Simulation summary

Formula; System; Theory; Remark; Result
zinc-blende GaAs; Si_As, charge -1, atom: As with 4 Ga at 2.44 to 2.47 Å, 4.0 Å from the defect; HSE06 ΔSCF on r2SCAN geometries; "such values missed their lab check; one k-point can split like atoms by about 0.3 eV"; core-level As 3d binding-energy shift (relative to the perfect crystal) -0.28 eV
Al2O3 on As-terminated In0.5Ga0.5As(001); "As atom (bonded to 1 H at 1.51 Å, 1 Al at 2.44 Å, 1 Ga at 2.53 Å and 1 In at 2.65 Å; bonded to the added H; 1.4 Å into the In0.5Ga0.5As from the interface) at a regular As-As bond with added H (charge +1; 1.4 Å into the In0.5Ga0.5As from the interface) in a stack"; PBEsol ΔSCF on HSE06 geometries; "atoms' shifts narrowly missed their lab check; one small model of the interface; the alloy is an ordered stand-in"; "core-level As 3d binding-energy shift (relative to the same atom without the defect) 0.43 eV; initial-state part of the As 3d shift (relative to the same atom without the defect) 0.15 eV; final-state (screening) part of the As 3d shift (relative to the same atom without the defect) 0.28 eV"